DFT results

Rh₂VSn (space group I4/mmm), (112) surface plane, Rh₂VSn-terminated, with Rh₂VSn beneath by DFT (r2SCAN) -> γ_surf 1.53 J/m^2
Co2FeAl (space group P4/mmm), (110) surface, ending in Co2FeAl over Co2FeAl by DFT (r2SCAN) -> γ_surf 2.43 J/m^2
phase III KNO₃, (112̄0) surface plane, O-terminated, with KNO beneath by DFT (r2SCAN) -> γ_surf 0.22 J/m^2
ErNiSn (space group Pnma), (001) surface plane, Er-terminated, with NiSn beneath by DFT (r2SCAN) -> γ_surf 1.56 J/m^2